Calculated properties

PBEsol + SOC run on Sc3IrZn3Ge2 (space group P-62m) finished: superconducting gap Δ = 0.036 meV, superconducting London penetration depth = 77 nm, SC coherence length (ξ) = 1400 nm, electronic heat capacity coefficient renormalised by electron-phonon coupling = 15 mJ/(K² mol of formula units), DOS at E_F summed over both spin channels = 0.52 per eV per atom, free-carrier plasma frequency = 3.0 eV